Relaxed structures from a DFT study of these cases:
- an O vacancy with 2 N in place of 2 O beside it near the interface of amorphous Al2O3 on β-Ga2O3(-201)
- an O vacancy near the interface of amorphous Al2O3 on β-Ga2O3(-201)

They can include metastable forms and reference structures, such as a clean host or a free molecule. Learned potentials proposed many of the starting structures, and made any amorphous part.

A periodic cell (Al48Ga60N2O159, charge +4), relaxed in r2SCAN:
269
Lattice="10.5862 0 0 0.3246 10.5813 0 0 0 25.3893" pbc="T T T"
Al 0.474 9.925 0.027
Ga 5.981 8.679 0.126
Ga 3.696 6.655 0.202
Ga 9.9 2.255 0.346
Ga 7.845 0.138 0.424
Ga 1.711 4.232 0.424
O 3.393 4.857 0.824
O 5.457 6.947 0.798
O 1.005 2.675 1.096
O 6.229 4.011 1.14
O 0.412 5.505 1.079
O 7.611 9.078 1.052
O 4.776 9.951 1.098
O 9.604 0.469 1.187
O 3.9 1.91 1.222
O 8.399 6.126 1.167
O 6.667 1.432 1.253
O 2.629 7.682 1.282
O 10.499 8.49 1.315
O 1.863 10.427 1.315
O 8.857 3.377 1.433
Ga 6.486 5.884 1.998
Ga 4.367 3.759 2.059
Ga 3.23 9.275 2.137
Ga 2.101 1.597 2.216
Ga 1.056 7.174 2.213
Ga 8.709 8.025 2.18
Ga 5.088 0.798 2.385
Ga 7.295 2.901 2.452
Ga 9.412 4.936 2.466
Ga 10.86 10.111 2.623
O 4.974 5.299 3.127
O 2.806 3.194 3.171
O 9.925 6.706 3.246
O 7.146 7.357 3.165
O 3.342 0.389 3.289
O 5.535 2.527 3.319
O 7.696 4.633 3.362
O 2.082 6.046 3.449
O 4.291 8.209 3.424
O 1.507 8.827 3.403
O 0.655 1.066 3.508
O 9.282 9.45 3.477
O 6.458 10.283 3.518
O 8.328 1.79 3.623
O 10.531 3.946 3.614
Ga 3.812 6.5 3.896
Ga 1.692 4.349 4.023
Ga 6.003 8.553 3.962
Ga 7.805 0.117 4.124
Ga 10.028 2.261 4.122
Ga 3.229 0.539 5.124
Ga 9.812 6.868 5.085
Ga 5.421 2.655 5.152
Ga 7.607 4.758 5.19
Ga 1.432 8.956 5.218
O 4.909 0.996 5.761
O 7.09 3.103 5.808
O 9.284 5.241 5.79
O 3.713 6.631 5.849
O 0.862 7.31 5.798
O 3.087 9.472 5.791
O 1.54 4.486 5.909
O 8.662 8.038 5.902
O 5.888 8.749 5.874
O 7.71 0.282 5.995
O 2.098 1.709 5.981
O 9.888 2.384 6
O 4.296 3.838 5.975
O 6.471 5.966 5.952
O 10.855 10.148 6.032
Ga 7.085 7.516 6.839
Ga 2.717 3.258 6.926
Ga 10.34 4.116 6.92
Ga 4.899 5.418 6.906
Ga 1.991 6.232 6.869
Ga 4.143 8.381 6.91
Ga 9.259 9.589 6.869
Ga 0.54 1.143 6.979
Ga 8.145 2.044 7.02
Ga 6.285 10.508 6.967
O 3.167 5.046 7.945
O 7.542 9.196 7.909
O 9.338 0.792 8.035
O 0.937 2.894 7.975
O 0.497 5.571 8.016
O 5.343 7.196 7.955
O 2.559 7.784 7.981
O 4.78 9.905 8.029
O 6.585 1.45 8.07
O 8.773 3.62 8.051
O 3.713 2.234 8.245
O 5.94 4.43 8.233
O 1.54 0.093 8.278
O 10.187 8.509 8.313
O 8.138 6.553 8.365
Ga 5.42 2.735 8.62
Ga 3.263 0.516 8.735
Ga 1.371 8.966 8.724
Ga 7.627 4.815 8.839
Ga 9.957 6.712 8.77
Ga 8.126 8.618 9.514
Ga 0.748 3.135 9.787
Ga 2.936 5.282 9.758
Ga 5.21 7.466 9.779
Ga 9.207 0.939 9.865
O 2.434 3.598 10.381
O 4.596 5.815 10.378
O 0.322 1.462 10.486
O 5.283 2.977 10.542
O 6.883 7.769 10.537
O 9.077 9.828 10.484
O 3.199 0.713 10.629
O 10.214 4.356 10.612
O 1.791 6.439 10.625
O 9.623 7.064 10.629
O 1.271 9.13 10.608
O 8.156 2.237 10.696
O 4.101 8.609 10.686
O 7.409 4.893 10.766
Ga 3.541 2.519 11.44
Ga 1.362 0.27 11.536
Ga 6.504 2.083 11.599
Ga 5.543 4.8 11.614
Ga 2.497 7.94 11.606
Ga 8.784 3.74 11.734
Ga 0.283 5.85 11.698
Ga 10.122 8.755 11.73
N 6.508 0.215 11.775
Ga 7.849 6.599 11.773
Ga 4.684 10.021 11.867
O 4.707 1.355 12.616
O 4.107 4.034 12.591
O 2.794 9.661 12.643
O 10.69 10.342 12.631
N 7.364 0.035 12.652
O 2.205 1.834 12.841
O 1.275 4.685 12.818
O 9.104 5.401 12.796
O 6.256 6.105 12.773
O 0.662 7.566 12.795
O 8.599 8.026 12.782
O 9.759 2.578 12.885
O 3.384 6.877 12.925
O 7.042 3.135 13.048
O 5.59 8.865 13.071
Ga 9.092 0.912 13.287
Ga 0.86 3.005 13.376
Ga 2.914 5.181 13.447
Ga 5.02 7.232 13.601
Ga 7.346 9.01 13.624
Al 3.699 1.459 14.031
Al 2.508 9.829 14.415
Al 9.134 5.602 14.605
Al 0.47 7.72 14.626
Al 6.994 3.442 14.826
O 4.048 10.496 14.8
O 1.028 0.397 15.106
O 8.742 0.814 15.071
O 10.753 6.054 15.108
O 0.81 3.057 15.194
O 8.682 3.997 15.225
O 5.637 4.574 15.229
O 2.025 8.35 15.194
O 2.884 5.211 15.251
O 7.91 6.697 15.317
O 3.379 2.509 15.37
O 5.208 7.37 15.438
O 7.16 9.394 15.389
O 9.852 8.767 15.465
Al 1.766 1.769 16.043
Al 6.34 6.095 15.998
Al 3.997 4.022 16.142
Al 7.128 0.526 16.183
O 6.967 2.35 16.249
Al 9.938 3.119 16.202
Al 10.303 10.465 16.165
Al 5.486 8.973 16.363
Al 1.432 5.368 16.475
Al 8.404 8.163 16.481
O 5.478 0.118 16.959
Al 2.178 8.5 17.028
O 10.473 1.597 17.081
O 10.654 4.365 17.228
O 3.831 9.143 17.243
O 8.63 10.413 17.334
O 6.832 5.229 17.426
O 1.395 6.949 17.351
O 6.707 8.038 17.435
O 0.893 9.695 17.42
O 2.674 4.407 17.45
O 2.433 1.151 17.573
O 4.966 3.513 17.672
O 9.24 7.11 17.728
Al 3.95 0.241 17.884
Al 6.768 3.351 17.886
Al 0.848 0.622 18.364
Al 8.18 5.815 18.391
O 8.504 4.029 18.657
Al 3.768 4.179 18.776
Al 0.262 7.358 18.768
Al 10.259 4.064 18.923
Al 7.784 0.458 18.974
O 6.653 1.873 18.99
Al 6.619 8.178 19.23
O 4.364 0.463 19.612
O 10.615 5.702 19.6
O 2.07 7.888 19.616
O 4.186 5.598 19.686
O 4.901 8.336 19.718
O 0.52 2.794 19.783
O 7.49 6.681 19.764
O 7.551 9.554 19.785
O 9.204 0.674 19.894
O 10.276 8.565 19.933
O 1.175 0.151 19.963
O 3.481 2.937 19.986
Al 5.23 2.072 20.223
Al 3.578 7.191 20.171
Al 1.952 3.027 20.83
Al 1.24 9.086 20.848
Al 4.418 9.74 20.786
O 5.838 3.703 20.899
Al 10.559 1.219 20.982
Al 9.077 9.526 20.958
Al 5.037 5.285 21.338
Al 0.309 5.774 21.355
Al 7.985 6.436 21.464
O 1.653 4.616 21.659
O 4.076 6.838 21.838
O 2.923 9.403 21.75
O 5.442 1.444 21.904
O 9.229 5.169 21.85
O 10.612 10.186 21.947
O 1.566 1.789 21.963
O 0.904 7.286 22.002
O 8.655 7.976 21.964
O 6.393 6.216 22.106
O 5.547 9.3 22.072
O 9.511 2.17 22.241
O 8.16 10.523 22.318
Al 6.17 0.044 22.742
Al 5.618 3.096 22.725
O 4.286 4.345 22.709
Al 5.475 7.63 22.846
Al 8.896 3.681 22.923
Al 2.663 4.736 23.158
Al 9.257 0.624 23.251
O 7.191 3.67 23.465
Al 3.103 9.388 23.552
Al 1.747 1.699 23.694
Al 0.989 7.346 23.74
Al 8.63 8.253 23.721
O 6.917 7.946 24.004
O 3.06 0.507 24.09
O 2.074 3.387 24.145
O 2.203 6.101 24.213
O 4.268 8.146 24.199
O 9.877 7.007 24.25
O 1.529 8.931 24.261
O 0.244 1.008 24.368
O 5.27 2.385 24.369
O 9.763 4.106 24.426
O 9.413 9.707 24.421
O 6.209 10.481 24.496
O 8.271 1.66 24.673
Al 4.491 0.951 25.127
Al 6.808 2.855 25.121
Al 9.591 5.626 25.303

A periodic cell (Al48Ga60N2O159, charge +4), relaxed in r2SCAN:
269
Lattice="10.5862 0 0 0.3246 10.5813 0 0 0 25.3893" pbc="T T T"
Al 0.459 9.911 0.041
Ga 5.95 8.681 0.146
Ga 3.659 6.662 0.203
Ga 9.875 2.251 0.353
Ga 7.831 0.141 0.451
Ga 1.687 4.23 0.453
O 3.38 4.858 0.805
O 5.441 6.937 0.781
O 7.599 9.064 1.036
O 0.983 2.659 1.083
O 6.209 4.011 1.138
O 0.392 5.504 1.08
O 4.754 9.96 1.097
O 9.589 0.465 1.184
O 3.877 1.913 1.23
O 8.379 6.125 1.175
O 6.65 1.437 1.259
O 2.604 7.701 1.281
O 10.485 8.489 1.314
O 1.843 10.428 1.312
O 8.83 3.388 1.43
Ga 6.478 5.88 2.01
Ga 4.342 3.769 2.079
Ga 2.079 1.611 2.239
Ga 8.7 8.026 2.2
Ga 3.204 9.283 2.182
Ga 1.04 7.189 2.253
Ga 5.071 0.81 2.425
Ga 7.275 2.908 2.484
Ga 9.392 4.955 2.502
Ga 10.845 10.124 2.643
O 4.944 5.325 3.106
O 7.117 7.374 3.146
O 2.766 3.229 3.151
O 3.322 0.403 3.294
O 5.509 2.546 3.329
O 9.9 6.726 3.268
O 7.667 4.644 3.368
O 2.086 6.048 3.425
O 4.295 8.205 3.409
O 1.497 8.846 3.41
O 0.631 1.09 3.493
O 9.257 9.46 3.459
O 6.463 10.274 3.504
O 8.328 1.784 3.61
O 10.533 3.943 3.587
Ga 3.796 6.514 3.956
Ga 5.992 8.556 4.015
Ga 1.671 4.377 4.074
Ga 7.797 0.12 4.165
Ga 10.014 2.281 4.162
Ga 3.206 0.563 5.15
Ga 9.778 6.903 5.141
Ga 5.391 2.68 5.189
Ga 7.581 4.778 5.222
Ga 1.402 8.989 5.252
O 4.91 0.994 5.726
O 9.28 5.232 5.748
O 7.082 3.097 5.79
O 0.869 7.314 5.75
O 3.091 9.473 5.751
O 2.073 1.765 5.946
O 4.245 3.894 5.915
O 1.51 4.543 5.936
O 6.435 5.997 5.924
O 3.698 6.649 5.855
O 8.63 8.082 5.945
O 5.89 8.744 5.894
O 7.693 0.296 6.009
O 9.874 2.427 6.01
O 10.799 10.204 5.968
Ga 2.69 3.316 6.944
Ga 4.881 5.426 6.925
Ga 4.132 8.377 6.921
Ga 0.508 1.186 6.969
Ga 8.133 2.057 7.042
Ga 10.3 4.187 7.005
Ga 1.923 6.272 6.957
Ga 7.086 7.505 6.95
Ga 9.254 9.621 6.979
Ga 6.283 10.499 6.955
O 2.566 7.816 7.946
O 9.325 0.813 8.018
O 0.946 2.963 7.977
O 3.151 5.087 7.974
O 0.375 5.696 8.043
O 5.329 7.171 7.959
O 7.498 9.251 7.982
O 4.755 9.93 7.982
O 6.558 1.447 8.082
O 8.757 3.594 8.069
O 1.546 0.102 8.166
O 3.739 2.263 8.164
O 5.93 4.383 8.207
O 8.104 6.453 8.245
O 10.279 8.557 8.223
Ga 3.241 0.57 8.65
Ga 5.408 2.722 8.75
Ga 1.405 8.994 8.727
Ga 9.795 6.887 8.817
Ga 7.606 4.793 8.864
Ga 0.835 3.153 9.825
Ga 3.053 5.261 9.835
Ga 5.271 7.309 9.813
Ga 7.485 9.374 9.828
Ga 9.257 0.979 9.88
O 0.376 1.451 10.336
O 2.542 3.583 10.368
O 4.745 5.671 10.447
O 6.95 7.729 10.445
O 9.152 9.856 10.407
O 3.163 0.717 10.505
O 5.34 2.845 10.62
O 1.88 6.439 10.646
O 4.112 8.506 10.576
O 1.324 9.144 10.58
O 10.296 4.294 10.731
O 7.527 4.912 10.738
O 9.677 7.076 10.71
N 6.07 0.034 10.769
O 8.147 2.116 10.796
Ga 1.448 0.358 11.456
Ga 4.644 10.1 11.525
Ga 3.575 2.557 11.607
Ga 2.547 7.965 11.573
Ga 6.496 1.744 11.704
Ga 5.812 4.651 11.75
Ga 0.32 5.887 11.696
Ga 10.128 8.82 11.696
Ga 8.774 3.668 11.772
Ga 7.969 6.768 11.789
O 2.032 1.927 12.535
O 10.841 10.362 12.52
O 4.65 1.268 12.598
O 4.211 4.09 12.621
O 2.938 9.688 12.559
O 6.407 6.199 12.743
O 8.506 8.504 12.724
O 7.037 3.307 12.812
O 9.175 5.489 12.803
O 0.652 7.63 12.816
O 5.793 9.164 12.825
O 1.445 4.909 12.872
O 9.927 2.59 12.957
O 3.555 7.049 12.956
Ga 1.013 3.235 13.296
Ga 5.279 7.47 13.421
Ga 3.137 5.333 13.459
Ga 7.414 9.74 13.603
Ga 10.296 0.955 13.806
N 6.65 1.048 14.307
Al 2.796 9.694 14.314
Al 4.77 1.025 14.351
Al 9.232 5.435 14.603
Al 0.497 7.701 14.63
Al 7.137 3.01 14.706
O 1.409 0.434 14.841
O 4.447 10.008 14.869
O 8.786 3.796 15.088
O 5.789 4.289 15.148
O 0.246 6.003 15.123
O 0.983 2.952 15.177
O 2.082 8.328 15.163
O 9.289 1.012 15.278
O 3.783 2.232 15.278
O 3.03 5.079 15.253
O 8.026 6.535 15.3
O 5.371 7.285 15.279
O 7.291 9.271 15.398
O 9.915 8.755 15.555
Al 2.138 1.735 15.832
Al 6.42 5.874 15.757
Al 4.176 3.855 16.04
Al 7.102 0.554 16.14
Al 9.967 2.796 16.118
Al 5.532 8.909 16.218
Al 1.447 5.196 16.424
Al 8.376 8.027 16.354
O 7.273 2.351 16.489
Al 10.203 10.36 16.511
O 5.526 0.091 16.96
Al 2.261 8.371 16.965
O 10.595 4.199 17.153
O 10.554 1.462 17.265
O 1.484 6.819 17.346
O 3.897 9.02 17.259
O 2.606 1.059 17.443
O 2.657 4.143 17.359
O 6.819 5.241 17.352
O 6.727 8.049 17.417
O 1.016 9.593 17.444
O 8.593 10.451 17.372
O 5.027 3.482 17.679
O 9.261 7.09 17.711
Al 4.042 0.103 17.888
Al 6.847 3.38 17.909
Al 1.094 0.57 18.273
Al 8.126 5.849 18.342
Al 3.747 4.109 18.705
Al 0.285 7.311 18.71
O 8.447 4.104 18.76
Al 10.215 4.041 18.86
Al 7.689 0.452 18.974
O 6.622 1.884 19.085
Al 6.589 8.174 19.173
O 4.344 0.415 19.623
O 10.648 5.678 19.566
O 2.025 7.872 19.632
O 4.107 5.537 19.664
O 7.455 6.694 19.747
O 4.873 8.302 19.719
O 7.489 9.547 19.805
O 1.11 0.171 19.932
O 0.443 2.833 19.858
O 10.235 8.564 19.906
O 9.087 0.642 19.991
O 3.445 2.905 19.974
Al 3.545 7.15 20.123
Al 5.178 2.058 20.234
Al 1.917 3.049 20.83
Al 4.397 9.692 20.788
O 5.784 3.691 20.931
Al 1.21 9.08 20.854
Al 10.534 1.248 20.95
Al 9.012 9.524 20.968
Al 4.987 5.274 21.328
Al 0.286 5.755 21.32
Al 7.948 6.432 21.433
O 1.638 4.626 21.679
O 2.884 9.409 21.745
O 9.201 5.175 21.843
O 4.043 6.83 21.806
O 5.394 1.439 21.926
O 10.589 10.181 21.934
O 1.536 1.793 21.962
O 0.844 7.292 21.98
O 8.616 7.975 21.964
O 6.36 6.204 22.103
O 5.512 9.287 22.087
O 9.472 2.163 22.238
O 8.126 10.518 22.343
Al 6.128 0.039 22.746
Al 5.581 3.093 22.738
O 4.26 4.35 22.737
Al 5.435 7.614 22.839
Al 8.86 3.694 22.916
Al 2.631 4.732 23.178
Al 9.245 0.608 23.258
O 7.159 3.646 23.475
Al 3.07 9.383 23.55
Al 1.723 1.696 23.697
Al 0.948 7.341 23.727
Al 8.604 8.24 23.728
O 6.879 7.952 24.005
O 3.032 0.499 24.095
O 2.044 3.383 24.159
O 2.169 6.112 24.204
O 4.233 8.133 24.191
O 9.842 6.994 24.25
O 1.496 8.923 24.251
O 0.217 1.001 24.358
O 5.244 2.361 24.389
O 9.725 4.098 24.423
O 9.393 9.693 24.419
O 6.181 10.486 24.499
O 8.251 1.651 24.68
Al 4.448 0.925 25.161
Al 6.79 2.839 25.151
Al 9.57 5.616 25.319

A periodic cell (Al48Ga60N2O159, charge +2), relaxed in r2SCAN:
269
Lattice="10.5862 0 0 0.3246 10.5813 0 0 0 25.3893" pbc="T T T"
Al 0.45 9.924 0.035
Ga 5.96 8.675 0.135
Ga 3.671 6.652 0.219
Ga 7.821 0.137 0.43
Ga 9.872 2.248 0.352
Ga 1.684 4.224 0.451
O 3.374 4.849 0.811
O 5.439 6.938 0.788
O 7.6 9.065 1.035
O 0.978 2.66 1.087
O 0.39 5.504 1.075
O 4.756 9.947 1.102
O 9.583 0.462 1.18
O 3.877 1.905 1.237
O 6.202 4.01 1.154
O 8.38 6.125 1.166
O 6.647 1.428 1.259
O 2.603 7.689 1.28
O 10.481 8.486 1.31
O 1.842 10.424 1.312
O 8.814 3.381 1.411
Ga 6.458 5.879 2.014
Ga 4.341 3.756 2.076
Ga 2.077 1.595 2.229
Ga 1.036 7.18 2.239
Ga 8.689 8.018 2.189
Ga 3.208 9.271 2.163
Ga 5.068 0.788 2.414
Ga 7.271 2.894 2.476
Ga 9.382 4.94 2.48
Ga 10.841 10.109 2.632
O 4.942 5.301 3.12
O 2.767 3.206 3.156
O 7.122 7.354 3.157
O 3.32 0.382 3.295
O 5.51 2.519 3.33
O 9.897 6.71 3.258
O 7.669 4.628 3.36
O 2.072 6.033 3.425
O 4.287 8.191 3.417
O 1.492 8.829 3.405
O 0.63 1.07 3.491
O 9.259 9.442 3.461
O 6.455 10.257 3.513
O 8.322 1.766 3.607
O 10.52 3.928 3.577
Ga 3.789 6.494 3.934
Ga 5.991 8.533 4.004
Ga 10.011 2.26 4.144
Ga 1.663 4.356 4.052
Ga 7.796 0.1 4.154
Ga 3.208 0.529 5.144
Ga 9.77 6.883 5.123
Ga 5.395 2.647 5.18
Ga 7.575 4.765 5.203
Ga 1.398 8.96 5.239
O 4.904 0.968 5.735
O 9.274 5.214 5.742
O 7.081 3.086 5.779
O 3.684 6.614 5.848
O 0.859 7.289 5.752
O 3.079 9.447 5.764
O 2.071 1.723 5.948
O 4.246 3.847 5.928
O 1.506 4.498 5.922
O 6.43 5.974 5.926
O 8.629 8.058 5.947
O 5.88 8.722 5.895
O 7.697 0.268 6.003
O 9.877 2.392 5.999
O 10.807 10.17 5.982
Ga 2.688 3.266 6.934
Ga 4.872 5.398 6.905
Ga 1.926 6.234 6.931
Ga 7.077 7.49 6.94
Ga 4.129 8.355 6.917
Ga 0.516 1.142 6.967
Ga 8.128 2.026 7.019
Ga 10.305 4.145 6.973
Ga 9.251 9.592 6.975
Ga 6.28 10.48 6.965
O 9.328 0.777 8.017
O 6.559 1.443 8.042
O 0.937 2.911 7.976
O 8.761 3.562 8.041
O 3.136 5.035 7.963
O 0.385 5.647 8.017
O 5.312 7.141 7.956
O 2.57 7.77 7.952
O 7.494 9.227 7.989
O 4.753 9.893 8
O 1.556 0.074 8.203
O 3.715 2.215 8.184
O 5.912 4.362 8.196
O 8.103 6.429 8.219
O 10.288 8.53 8.22
Ga 3.255 0.522 8.71
Ga 5.394 2.691 8.706
Ga 1.414 8.957 8.718
Ga 7.603 4.763 8.794
Ga 9.805 6.847 8.755
Ga 0.821 3.069 9.82
Ga 3.01 5.191 9.815
Ga 5.223 7.287 9.806
Ga 7.427 9.356 9.843
Ga 9.251 0.899 9.872
O 0.359 1.379 10.376
O 2.51 3.52 10.395
O 4.691 5.639 10.426
O 6.917 7.674 10.423
O 9.121 9.792 10.43
O 3.17 0.676 10.58
O 5.285 2.851 10.587
O 1.859 6.372 10.64
O 9.695 6.981 10.643
O 4.08 8.458 10.629
O 1.32 9.091 10.586
O 8.127 2.077 10.731
O 10.265 4.213 10.7
O 7.506 4.867 10.675
N 6.359 10.559 10.793
Ga 1.438 0.297 11.511
Ga 6.444 1.677 11.534
Ga 3.536 2.468 11.637
Ga 7.937 6.588 11.643
Ga 2.515 7.895 11.609
Ga 10.169 8.724 11.609
Ga 4.698 10.018 11.613
Ga 8.746 3.603 11.726
Ga 5.721 4.585 11.66
Ga 0.303 5.795 11.654
O 10.798 10.265 12.543
O 1.992 1.863 12.604
O 4.17 4.007 12.649
O 8.598 8.179 12.647
O 2.927 9.643 12.616
O 4.7 1.237 12.694
O 6.96 3.269 12.7
O 6.365 6.084 12.709
O 9.135 5.405 12.769
O 0.69 7.559 12.783
O 9.815 2.51 12.947
O 1.355 4.793 12.861
O 5.718 8.931 12.92
O 3.462 6.904 12.962
Ga 0.902 3.14 13.358
Ga 3.031 5.199 13.467
Ga 5.16 7.257 13.458
Ga 7.39 9.03 13.584
Ga 10.123 0.882 13.789
Al 2.753 9.766 14.369
Al 4.599 1.221 14.485
Al 6.896 3.386 14.51
Al 9.135 5.511 14.581
Al 0.531 7.668 14.602
O 1.211 0.4 14.9
N 6.322 1.686 14.9
O 4.372 10.17 14.956
O 8.544 3.908 15.069
O 10.757 5.997 15.119
O 9.056 0.877 15.233
O 0.708 2.967 15.208
O 5.659 4.534 15.196
O 2.103 8.328 15.165
O 3.476 2.341 15.332
O 2.886 5.086 15.272
O 7.978 6.696 15.29
O 5.322 7.374 15.314
O 7.276 9.454 15.312
O 9.934 8.739 15.474
Al 6.404 6.052 15.927
Al 1.821 1.763 15.983
Al 7.286 0.66 16.122
Al 4.046 3.906 16.094
Al 9.61 2.819 16.241
Al 5.495 9.041 16.192
Al 1.345 5.178 16.448
Al 10.285 10.306 16.417
Al 8.415 8.186 16.464
O 7.928 2.298 17.016
Al 2.296 8.342 16.974
O 5.614 0.121 17.058
O 0.071 1.395 17.114
O 10.456 4.201 17.204
O 1.469 6.808 17.338
O 3.913 9.052 17.271
O 8.659 10.224 17.326
O 2.615 4.169 17.419
O 6.92 5.242 17.397
O 6.714 8.071 17.361
O 2.577 1.037 17.488
O 1.018 9.525 17.452
O 5.064 3.515 17.657
O 9.281 7.149 17.731
Al 4.057 0.147 17.917
Al 6.933 3.4 18.09
Al 1.074 0.495 18.299
Al 8.185 5.904 18.408
Al 3.773 4.11 18.723
Al 0.317 7.37 18.731
Al 7.714 0.494 18.902
Al 10.198 4.083 18.943
O 8.439 4.209 18.992
Al 6.582 8.231 19.148
O 6.587 1.891 19.154
O 10.676 5.722 19.581
O 2.05 7.886 19.62
O 4.327 0.432 19.657
O 4.134 5.553 19.655
O 7.45 6.774 19.749
O 4.876 8.326 19.712
O 0.456 2.838 19.848
O 7.495 9.594 19.757
O 9.112 0.671 19.912
O 10.256 8.58 19.919
O 1.131 0.162 19.955
O 3.451 2.918 19.986
Al 3.562 7.161 20.128
Al 5.171 2.06 20.285
Al 1.919 3.054 20.837
Al 4.388 9.701 20.805
Al 10.517 1.256 20.939
O 5.784 3.704 20.948
Al 1.203 9.087 20.875
Al 9.017 9.567 20.928
Al 4.997 5.283 21.341
Al 0.297 5.796 21.338
Al 7.954 6.47 21.432
O 1.637 4.64 21.68
O 9.212 5.214 21.846
O 4.053 6.842 21.804
O 2.885 9.41 21.765
O 10.576 10.214 21.926
O 5.371 1.454 21.966
O 1.546 1.801 21.962
O 0.871 7.32 21.996
O 8.625 8.008 21.95
O 6.37 6.217 22.091
O 5.521 9.297 22.085
O 9.474 2.188 22.231
O 8.12 10.545 22.318
Al 6.133 0.051 22.755
Al 5.585 3.114 22.765
O 4.261 4.377 22.751
Al 5.452 7.625 22.842
Al 8.867 3.712 22.91
Al 9.233 0.633 23.241
Al 2.63 4.741 23.184
O 7.17 3.682 23.483
Al 3.082 9.393 23.565
Al 1.723 1.702 23.693
Al 0.959 7.357 23.741
Al 8.606 8.259 23.712
O 6.893 7.944 23.998
O 3.04 0.512 24.1
O 2.045 3.388 24.157
O 2.17 6.119 24.21
O 9.849 7.013 24.245
O 4.241 8.138 24.19
O 1.502 8.94 24.259
O 0.218 1.011 24.358
O 5.254 2.395 24.404
O 9.741 4.121 24.409
O 9.393 9.709 24.406
O 6.183 10.479 24.505
O 8.248 1.656 24.672
Al 6.8 2.861 25.149
Al 4.472 0.951 25.15
Al 9.571 5.629 25.306
